Calculated properties

According to DFT-r2SCAN, Ca2HfZrSb2P2 in P2/m has an avg. distance from Sb to its 6 NNs of 2.920 Å and an avg. distance from P to its 6 NNs of 2.928 Å.

At the r²SCAN+D3(BJ) level, BiSb3Se2Te4 in Pm shows an avg. distance from Sb to its 6 NNs of 3.002 Å and an avg. distance from Bi to its 6 NNs of 3.044 Å.

At the r²SCAN+D3(BJ) level, BiSb₃SeTe₅ in Cm shows an avg. distance from Sb to its 6 NNs of 3.044 Å and an avg. distance from Bi to its 6 NNs of 3.099 Å.